First-principles data

compound & symmetry & case & method & remark & CBM depth below vacuum [eV] \\
\hline
KMgBi & - & (100)-oriented film, around 7 Å in thickness, indices relative to the ordered structure's axes, outermost K exchanged for In & PBE+rVV10L & - & 4.35 \\
NaCl-type CsF(110) slab & - & film thickness 4.3 Å & RPBE & - & 0.95 \\
Sb2SeTe2 & R3m & sheet, 2 layers & LDA & doubtful & 4.42 \\
ordered Zr$_{0.5}$Ti$_{0.5}$O$_2$(100) slab & Pmma & film thickness 5.8 Å & GGA-PBE & - & 4.32 \\